First-principles data

r²SCAN run on trigonal BrCa6H2N3 (space group P-3m1) finished: mean Ca Bader volume = 13.7 Å3, mean N Bader volume = 20.8 Å3, mean H Bader volume = 16.2 Å3, mean Br Bader volume = 31.7 Å3